Relaxed structures from a DFT study of the reaction O-H* + Sb(OEt)3 → O-Sb(OEt)2* + EtOH (first ligand exchange) on hydroxylated α-Al2O3(0001), with 15.3 bridging OH per nm²

They can include metastable forms and reference structures, such as a clean host or a free molecule. Learned potentials proposed many of the starting structures, and made any amorphous part.

A slab (Al49C4H30O86Sb), relaxed in r2SCAN+rVV10 with the first 35 atoms held:
170
Lattice="12.5758 0 0 -6.2879 10.891 0 0 0 27.5" pbc="T T F"
Al 0.001 0 6
Al 8.085 1.556 6
Al 3.594 3.112 6
Al -0.897 4.668 6
Al 7.187 6.224 6
Al 2.696 7.78 6
Al -1.796 9.335 6
O 11.002 0.59 6.137
O 1.299 1.069 6.137
O 3.871 1.453 6.137
O 6.511 2.146 6.137
O 9.383 2.625 6.137
O -0.621 3.009 6.137
O 2.019 3.702 6.137
O 4.892 4.181 6.137
O 7.464 4.565 6.137
O -2.472 5.258 6.137
O 0.401 5.737 6.137
O 2.972 6.121 6.137
O 5.612 6.814 6.137
O -4.091 7.293 6.137
O -1.519 7.677 6.137
O 1.121 8.369 6.137
O 3.994 8.848 6.137
O 6.565 9.233 6.137
O -3.37 9.925 6.137
O -0.498 10.404 6.137
O 2.074 10.789 6.137
Al 5.391 1.038 7.002
Al 0.899 2.594 7.002
Al 8.984 4.149 7.002
Al 4.492 5.705 7.002
Al 0.001 7.261 7.002
Al -4.491 8.817 7.002
Al 3.594 10.373 7.002
Al 2.696 0.517 7.282
Al 10.779 2.074 7.281
Al 6.29 3.63 7.281
Al 1.797 5.189 7.279
Al -2.694 6.744 7.28
Al 5.39 8.299 7.28
Al 0.899 9.855 7.282
O 4.272 0.069 8.286
O 6.786 0.56 8.28
O 9.599 0.934 8.28
O -0.214 1.622 8.282
O 2.297 2.116 8.284
O 5.105 2.489 8.283
O 7.871 3.175 8.282
O 10.386 3.668 8.279
O 0.616 4.044 8.283
O 3.377 4.731 8.28
O 5.892 5.223 8.277
O 8.702 5.598 8.278
O -1.115 6.289 8.277
O 1.398 6.783 8.272
O 4.209 7.154 8.274
O 6.971 7.843 8.279
O -3.094 8.34 8.276
O -0.286 8.715 8.278
O 2.478 9.403 8.274
O 4.993 9.895 8.274
O -4.776 10.27 8.281
Al 3.596 3.113 9.146
Al -0.898 4.671 9.148
Al 7.191 6.219 9.148
Al 2.695 7.783 9.147
Al 8.086 1.551 9.157
Al -1.798 9.333 9.159
Al 6.285 10.887 9.15
Al 5.388 1.035 9.617
Al 0.897 2.593 9.608
Al 8.986 4.143 9.613
Al 4.495 5.711 9.605
Al -0.003 7.274 9.609
Al -4.494 8.813 9.611
Al 3.586 10.37 9.613
O 2.966 6.344 10.442
O 3.812 8.739 10.448
O 8.357 0.125 10.462
O 11.186 0.472 10.468
O 1.106 0.965 10.476
O 3.859 1.686 10.477
O 6.693 2.036 10.471
O 9.203 2.519 10.474
O -0.611 3.222 10.476
O 2.2 3.601 10.482
O 4.707 4.08 10.469
O 7.468 4.783 10.464
O -2.28 5.135 10.467
O 0.213 5.638 10.46
O 5.806 6.693 10.46
O 8.305 7.182 10.462
O -1.53 7.896 10.453
O 1.311 8.261 10.454
O 6.559 9.447 10.463
O -3.189 9.811 10.469
O -0.693 10.3 10.474
Al 2.688 0.512 11.372
Al 10.786 2.065 11.396
Al 6.299 3.627 11.389
Al 1.805 5.232 11.359
Al -2.688 6.737 11.379
Al 5.386 8.275 11.4
Al 0.897 9.853 11.406
Al 8.067 1.569 11.734
Al 3.588 3.149 11.712
Al -0.898 4.674 11.717
Al 7.175 6.238 11.716
Al 2.685 7.811 11.718
Al -1.811 9.361 11.743
Al 6.246 10.862 11.722
O 4.226 7.312 12.514
O 4.037 0.015 12.624
O 6.928 0.457 12.601
O 9.614 1.104 12.568
O 2.383 2.076 12.628
O 5.104 2.658 12.576
O 7.665 3.098 12.631
O -2.004 3.549 12.621
O 0.662 4.329 12.622
O 3.195 4.679 12.633
O 6.049 5.109 12.611
H 3.942 5.307 12.617
O 8.717 5.76 12.567
O -1.299 6.209 12.608
O 1.58 6.682 12.62
H -0.582 6.863 12.566
O 6.783 7.758 12.62
O -2.936 8.219 12.614
H 7.541 8.365 12.63
O -0.272 8.914 12.551
O 2.278 9.328 12.607
O 5.121 9.751 12.599
O -4.765 10.45 12.554
H 4.809 0.606 12.657
O -0.437 1.479 12.659
H 0.415 1.928 12.694
H 8.412 3.719 12.653
H 3.034 9.937 12.65
H 1.074 3.471 12.787
H 6.447 4.827 13.438
H 0.026 8.674 13.444
H 7.226 0.123 13.45
H 9.776 1.321 13.485
H 2.76 1.764 13.457
H 5.284 2.911 13.481
H -1.623 3.286 13.462
H 8.871 6.042 13.469
H 4.204 7.383 13.48
H -2.545 7.95 13.45
H 5.414 9.451 13.462
H -4.562 10.565 13.48
Sb 1.578 6.074 14.461
H 6.014 6.992 14.869
O 0.585 7.765 14.888
H 4.424 5.078 15.024
O 3.353 6.865 15.007
H -1.744 8.97 15.316
H -1.983 7.21 15.437
C 4.272 5.978 15.64
C 5.592 6.696 15.833
C -1.56 8.088 15.936
C -0.068 7.892 16.139
H 6.309 6.047 16.343
H 5.447 7.591 16.441
H 3.876 5.647 16.611
H 0.361 8.748 16.674
H 0.104 7.007 16.771
H -2.075 8.225 16.889

A slab (Al49C4H30O86Sb), relaxed in r2SCAN+rVV10 with the first 35 atoms held:
170
Lattice="12.5758 0 0 -6.2879 10.891 0 0 0 27.5" pbc="T T F"
Al 0.001 0 6
Al 8.085 1.556 6
Al 3.594 3.112 6
Al -0.897 4.668 6
Al 7.187 6.224 6
Al 2.696 7.78 6
Al -1.796 9.335 6
O 11.002 0.59 6.137
O 1.299 1.069 6.137
O 3.871 1.453 6.137
O 6.511 2.146 6.137
O 9.383 2.625 6.137
O -0.621 3.009 6.137
O 2.019 3.702 6.137
O 4.892 4.181 6.137
O 7.464 4.565 6.137
O -2.472 5.258 6.137
O 0.401 5.737 6.137
O 2.972 6.121 6.137
O 5.612 6.814 6.137
O -4.091 7.293 6.137
O -1.519 7.677 6.137
O 1.121 8.369 6.137
O 3.994 8.848 6.137
O 6.565 9.233 6.137
O -3.37 9.925 6.137
O -0.498 10.404 6.137
O 2.074 10.789 6.137
Al 5.391 1.038 7.002
Al 0.899 2.594 7.002
Al 8.984 4.149 7.002
Al 4.492 5.705 7.002
Al 0.001 7.261 7.002
Al -4.491 8.817 7.002
Al 3.594 10.373 7.002
Al 2.696 0.518 7.281
Al 10.779 2.074 7.281
Al 6.29 3.63 7.28
Al 1.797 5.189 7.279
Al -2.694 6.743 7.28
Al 5.39 8.298 7.28
Al 0.899 9.855 7.281
O 4.272 0.069 8.285
O 6.787 0.56 8.28
O 9.599 0.934 8.279
O -0.215 1.621 8.282
O 2.297 2.117 8.284
O 5.105 2.489 8.282
O 7.871 3.175 8.282
O 10.386 3.668 8.28
O 0.616 4.044 8.282
O 3.377 4.732 8.279
O 5.892 5.224 8.275
O 8.703 5.598 8.279
O -1.114 6.289 8.277
O 1.398 6.784 8.272
O 4.209 7.155 8.275
O 6.972 7.844 8.278
O -3.094 8.341 8.276
O -0.286 8.715 8.277
O 2.48 9.403 8.275
O 4.993 9.895 8.275
O -4.776 10.27 8.281
Al 3.596 3.115 9.146
Al -0.897 4.671 9.149
Al 7.191 6.219 9.149
Al 2.695 7.782 9.148
Al 8.086 1.551 9.156
Al -1.797 9.333 9.158
Al 6.286 10.888 9.15
Al 5.388 1.037 9.616
Al 0.898 2.594 9.608
Al 8.986 4.144 9.612
Al 4.495 5.712 9.605
Al -0.002 7.274 9.61
Al -4.493 8.813 9.61
Al 3.587 10.37 9.613
O 2.966 6.345 10.442
O 8.359 0.124 10.463
O 11.186 0.472 10.47
O 1.106 0.966 10.475
O 3.859 1.686 10.476
O 6.694 2.036 10.47
O 9.203 2.519 10.473
O -0.611 3.222 10.476
O 2.199 3.602 10.482
O 4.708 4.079 10.465
O 7.469 4.783 10.463
O -2.279 5.134 10.468
O 0.214 5.638 10.463
O 5.809 6.695 10.455
O 8.306 7.183 10.462
O -1.531 7.896 10.451
O 1.313 8.264 10.453
O 3.814 8.74 10.453
O 6.561 9.447 10.463
O -3.19 9.811 10.47
O -0.694 10.3 10.471
Al 2.687 0.514 11.372
Al 10.786 2.065 11.394
Al 6.299 3.627 11.39
Al 1.807 5.233 11.368
Al -2.688 6.736 11.376
Al 5.39 8.273 11.4
Al 0.895 9.854 11.403
Al 8.067 1.572 11.733
Al 3.587 3.151 11.711
Al -0.897 4.672 11.719
Al 7.175 6.237 11.717
Al 2.69 7.812 11.719
Al -1.814 9.364 11.74
Al 6.247 10.863 11.721
H -0.57 6.856 12.548
O 4.232 7.306 12.511
O -0.274 8.923 12.546
O 4.037 0.016 12.623
O 6.925 0.459 12.595
O 9.613 1.103 12.571
O 2.382 2.076 12.626
O 5.102 2.659 12.576
O 7.664 3.097 12.631
O -2.002 3.547 12.624
O 0.659 4.335 12.629
O 3.198 4.682 12.628
O 6.042 5.11 12.599
H 3.953 5.299 12.616
O 8.719 5.76 12.566
O -1.296 6.213 12.607
O 1.578 6.692 12.617
O 6.783 7.756 12.623
O -2.934 8.219 12.618
H 7.541 8.363 12.635
O 2.278 9.33 12.612
O 5.126 9.749 12.604
H 3.03 9.944 12.649
O -4.765 10.45 12.555
H 4.808 0.609 12.655
O -0.435 1.482 12.657
H 0.417 1.933 12.683
H 8.407 3.723 12.657
H 1.075 3.482 12.807
H 6.402 4.852 13.45
H -2.539 7.936 13.446
H 0.009 8.647 13.434
H 7.204 0.132 13.453
H 9.768 1.345 13.484
H 2.762 1.771 13.456
H 5.274 2.921 13.479
H -1.608 3.275 13.456
H 8.866 6.04 13.469
H 4.244 7.34 13.478
H 5.451 9.436 13.451
H -4.565 10.584 13.48
Sb 1.578 6.135 14.48
O 0.399 7.721 14.899
O 3.241 7.112 15.024
H 2.566 9.075 15.104
H -1.595 9.455 15.088
H -1.493 6.935 15.223
H 4.254 8.79 15.544
C 3.233 8.397 15.642
C -0.746 7.57 15.725
C -1.321 8.942 16.014
H -0.583 9.557 16.534
H -2.211 8.863 16.643
H -0.484 7.068 16.668
C 2.857 8.316 17.108
H 1.826 7.972 17.22
H 3.514 7.622 17.636
H 2.938 9.298 17.581

A slab (Al49C4H30O86Sb), relaxed in r2SCAN+rVV10 with the first 35 atoms held:
170
Lattice="12.5758 0 0 -6.2879 10.891 0 0 0 27.5" pbc="T T F"
Al 0.001 0 6
Al 8.085 1.556 6
Al 3.594 3.112 6
Al -0.897 4.668 6
Al 7.187 6.224 6
Al 2.696 7.78 6
Al -1.796 9.335 6
O 11.002 0.59 6.137
O 1.299 1.069 6.137
O 3.871 1.453 6.137
O 6.511 2.146 6.137
O 9.383 2.625 6.137
O -0.621 3.009 6.137
O 2.019 3.702 6.137
O 4.892 4.181 6.137
O 7.464 4.565 6.137
O -2.472 5.258 6.137
O 0.401 5.737 6.137
O 2.972 6.121 6.137
O 5.612 6.814 6.137
O -4.091 7.293 6.137
O -1.519 7.677 6.137
O 1.121 8.369 6.137
O 3.994 8.848 6.137
O 6.565 9.233 6.137
O -3.37 9.925 6.137
O -0.498 10.404 6.137
O 2.074 10.788 6.137
Al 5.39 1.038 7.002
Al 0.899 2.594 7.002
Al 8.984 4.149 7.002
Al 4.492 5.705 7.002
Al 0.001 7.261 7.002
Al -4.49 8.817 7.002
Al 3.594 10.373 7.002
Al 2.696 0.517 7.282
Al 10.779 2.074 7.281
Al 6.29 3.63 7.281
Al 1.797 5.189 7.28
Al -2.694 6.743 7.281
Al 5.39 8.299 7.281
Al 0.898 9.854 7.281
O 4.272 0.069 8.286
O 6.786 0.56 8.28
O 9.599 0.934 8.28
O -0.214 1.621 8.282
O 2.297 2.116 8.284
O 5.105 2.489 8.282
O 7.871 3.175 8.282
O 10.386 3.669 8.279
O 0.616 4.044 8.282
O 3.377 4.732 8.28
O 5.892 5.224 8.277
O 8.702 5.598 8.279
O -1.114 6.289 8.277
O 1.398 6.784 8.272
O 4.209 7.154 8.275
O 6.971 7.843 8.28
O -3.094 8.34 8.276
O -0.286 8.715 8.278
O 2.479 9.404 8.274
O 4.993 9.895 8.275
O -4.776 10.27 8.281
Al 3.596 3.114 9.147
Al -0.897 4.671 9.148
Al 7.191 6.22 9.15
Al 2.695 7.783 9.146
Al 8.086 1.551 9.156
Al -1.798 9.333 9.16
Al 6.285 10.888 9.151
Al 5.388 1.036 9.617
Al 0.898 2.593 9.608
Al 8.986 4.144 9.612
Al 4.494 5.711 9.606
Al -0.002 7.273 9.609
Al -4.494 8.813 9.612
Al 3.587 10.37 9.613
O 2.966 6.344 10.444
O 3.812 8.74 10.45
O 8.359 0.124 10.464
O 11.186 0.472 10.469
O 1.106 0.965 10.476
O 3.86 1.686 10.476
O 6.694 2.036 10.47
O 9.203 2.519 10.473
O -0.612 3.221 10.474
O 2.201 3.601 10.481
O 4.709 4.08 10.468
O 7.469 4.784 10.464
O -2.279 5.135 10.468
O 0.214 5.637 10.46
O 5.806 6.693 10.462
O 8.305 7.183 10.464
O -1.531 7.895 10.451
O 1.312 8.264 10.452
O 6.56 9.447 10.464
O -3.19 9.811 10.471
O -0.693 10.301 10.473
Al 2.688 0.514 11.372
Al 10.786 2.065 11.394
Al 6.3 3.628 11.388
Al 1.805 5.229 11.368
Al -2.687 6.737 11.38
Al 5.387 8.275 11.401
Al 0.895 9.853 11.406
Al 8.068 1.571 11.732
Al 3.588 3.151 11.712
Al -0.897 4.672 11.718
Al 7.177 6.238 11.719
Al 2.684 7.81 11.714
Al -1.813 9.363 11.744
Al 6.248 10.863 11.722
H -0.572 6.863 12.528
O 4.224 7.311 12.517
O -0.273 8.919 12.547
O 4.038 0.018 12.622
O 6.929 0.46 12.599
O 9.613 1.103 12.571
O 2.384 2.075 12.626
O 5.105 2.659 12.575
O 7.667 3.098 12.631
O -2.004 3.548 12.621
O 0.659 4.328 12.622
O 3.194 4.678 12.63
O 6.052 5.108 12.614
H 3.938 5.309 12.62
O 8.721 5.761 12.568
O -1.29 6.213 12.605
O 1.572 6.687 12.613
O 6.783 7.758 12.622
O -2.928 8.217 12.623
H 7.54 8.367 12.636
O 2.282 9.327 12.612
O 5.123 9.751 12.602
H 3.036 9.939 12.644
O -4.764 10.45 12.555
H 4.808 0.611 12.653
O -0.436 1.481 12.658
H 0.414 1.933 12.688
H 8.414 3.719 12.654
H 1.076 3.476 12.8
H 6.455 4.821 13.437
H -2.52 7.943 13.45
H 0.011 8.639 13.437
H 7.228 0.138 13.453
H 9.77 1.344 13.483
H 2.763 1.766 13.455
H 5.282 2.914 13.48
H -1.616 3.284 13.459
H 8.877 6.042 13.47
H 4.206 7.405 13.48
H 5.428 9.452 13.461
H -4.56 10.577 13.479
Sb 1.53 6.155 14.482
H 5.978 7.003 14.876
O 0.563 7.86 14.917
H 4.362 5.116 15.031
O 3.312 6.915 15.028
H -0.422 10.288 15.14
H 1.942 9.379 15.165
C 4.226 6.012 15.654
C 1.127 8.896 15.717
C 5.554 6.713 15.842
C 0.033 9.891 16.051
H 6.264 6.055 16.349
H 5.425 7.61 16.451
H 3.829 5.683 16.624
H 1.559 8.481 16.637
H -0.755 9.413 16.635
H 0.437 10.725 16.63

A slab (Al49C4H30O86Sb), relaxed in r2SCAN+rVV10 with the first 35 atoms held:
170
Lattice="12.5758 0 0 -6.2879 10.891 0 0 0 27.5" pbc="T T F"
Al 0.001 0 6
Al 8.085 1.556 6
Al 3.594 3.112 6
Al -0.897 4.668 6
Al 7.187 6.224 6
Al 2.696 7.78 6
Al -1.796 9.335 6
O 11.002 0.59 6.137
O 1.299 1.069 6.137
O 3.871 1.453 6.137
O 6.511 2.146 6.137
O 9.383 2.625 6.137
O -0.621 3.009 6.137
O 2.019 3.702 6.137
O 4.892 4.181 6.137
O 7.464 4.565 6.137
O -2.472 5.258 6.137
O 0.401 5.737 6.137
O 2.972 6.121 6.137
O 5.612 6.814 6.137
O -4.091 7.293 6.137
O -1.519 7.677 6.137
O 1.121 8.369 6.137
O 3.994 8.848 6.137
O 6.565 9.233 6.137
O -3.37 9.925 6.137
O -0.498 10.404 6.137
O 2.074 10.788 6.137
Al 5.39 1.038 7.002
Al 0.899 2.594 7.002
Al 8.984 4.149 7.002
Al 4.492 5.705 7.002
Al 0.001 7.261 7.002
Al -4.49 8.817 7.002
Al 3.594 10.373 7.002
Al 2.695 0.519 7.281
Al 10.781 2.074 7.281
Al 6.288 3.633 7.28
Al 1.798 5.188 7.282
Al -2.694 6.742 7.279
Al 5.388 8.299 7.283
Al 0.9 9.852 7.28
O 4.277 0.066 8.281
O 6.787 0.562 8.283
O 9.596 0.933 8.279
O -0.213 1.619 8.28
O 2.301 2.116 8.285
O 5.107 2.49 8.282
O 7.866 3.177 8.28
O 10.382 3.67 8.274
O 0.621 4.041 8.281
O 3.376 4.731 8.282
O 5.888 5.225 8.278
O 8.699 5.6 8.274
O -1.113 6.287 8.277
O 1.401 6.782 8.277
O 4.205 7.154 8.284
O 6.97 7.846 8.279
O -3.091 8.339 8.274
O -0.283 8.713 8.276
O 2.476 9.404 8.28
O 4.991 9.895 8.276
O -4.774 10.269 8.28
Al 8.087 1.558 9.147
Al 3.598 3.116 9.148
Al -0.894 4.663 9.147
Al 7.184 6.222 9.147
Al -1.794 9.331 9.143
Al 2.694 7.78 9.165
Al 6.287 10.889 9.155
Al 5.394 1.038 9.608
Al 0.9 2.594 9.617
Al 8.981 4.152 9.604
Al 4.483 5.714 9.623
Al 0.006 7.252 9.609
Al -4.499 8.817 9.608
Al 3.588 10.372 9.614
O 8.348 0.131 10.469
O 11.185 0.479 10.466
O 1.118 0.968 10.473
O 3.879 1.664 10.471
O 6.683 2.048 10.482
O 9.197 2.52 10.457
O -0.626 3.223 10.455
O 2.215 3.582 10.497
O 4.702 4.08 10.477
O 7.469 4.8 10.455
O -2.287 5.138 10.458
O 0.211 5.62 10.456
O 2.962 6.321 10.477
O 5.803 6.706 10.467
O 8.313 7.188 10.453
O -1.519 7.892 10.455
O 1.307 8.253 10.459
O 3.796 8.747 10.459
O 6.564 9.462 10.46
O -3.185 9.806 10.465
O -0.687 10.298 10.47
Al 2.697 0.504 11.375
Al 10.78 2.067 11.384
Al 6.296 3.68 11.394
Al 1.783 5.176 11.418
Al -2.684 6.725 11.376
Al 5.383 8.306 11.403
Al 0.903 9.841 11.367
Al 12.554 0.016 11.735
Al 8.068 1.597 11.709
Al 3.606 3.106 11.71
Al -0.922 4.672 11.712
Al 7.193 6.276 11.715
Al -1.825 9.314 11.71
Al 2.691 7.787 11.752
H 4.924 0.389 12.644
O 6.877 0.507 12.622
O 9.587 1.101 12.569
O -0.428 1.542 12.629
O 7.678 3.123 12.609
O 10.52 3.549 12.6
H 8.44 3.727 12.636
O 0.596 4.203 12.572
O 6.057 5.169 12.605
O 8.722 5.76 12.558
O -1.312 6.202 12.614
O 1.538 6.659 12.58
H -0.542 6.797 12.609
O 4.237 7.411 12.593
O 6.797 7.795 12.603
O -2.943 8.198 12.603
H 7.536 8.425 12.628
O -0.271 8.889 12.551
O 2.247 9.34 12.613
O 5.117 9.793 12.582
O -4.758 10.437 12.566
O -2.216 10.825 12.646
O 2.516 1.962 12.653
H 0.301 2.184 12.663
O 5.141 2.796 12.658
O 3.189 4.602 12.695
H 4.445 6.477 12.725
H 3.017 9.933 12.655
H 5.576 1.967 12.886
H 7.264 0.202 13.449
H 2.993 1.564 13.389
H -1.659 3.276 13.431
H 6.437 4.804 13.409
H -2.561 7.918 13.437
H 5.347 9.429 13.44
H 9.761 1.363 13.472
H 0.706 4.51 13.486
H 8.892 6.014 13.464
H 1.702 6.423 13.501
H -0.063 9.034 13.473
H -4.621 10.699 13.476
Sb 3.413 4.316 14.6
H 5.916 6.816 14.616
O 1.587 5.06 14.929
O 4.087 6.063 15.169
H -0.244 6.92 15.222
C 5.448 6.338 15.481
H 1.345 7.683 15.451
H 6 5.408 15.699
C 0.604 7.02 15.904
C 1.218 5.661 16.171
H 4.946 8.172 16.472
H 0.499 5.004 16.675
C 5.499 7.255 16.684
H 2.095 5.77 16.818
H 0.253 7.471 16.835
H 6.532 7.52 16.92
H 5.053 6.78 17.56
